First-principles data

We ran r²SCAN on double perovskite ScBa2SbO6 and found that its net spin moment is 0.0 μB/atom.

We ran r²SCAN on Cu2LaKSb2 (P-3m1, #164) and found that its calculated band gap E_g is 0.0 eV.

We ran band alignment in G0W0 (on r²SCAN's bands) on the (100) facet of SnGaLiS4 (I-4, #82) and found that its IP (G0W0) is 8.15 eV and its one-shot GW electron affinity at the most stable facet is 4.23 eV.

When Br|Si1Ge3Si1|Br at +2% strain with 15×10¹² electrons per cm² is calculated with Quantum ESPRESSO (PBE, charged gate), the Stark shift of the band gap is -32 meV, the voltage on the gate is 1.02 V and the SiO₂-equivalent thickness of the total gate capacitance is 1.61 nm.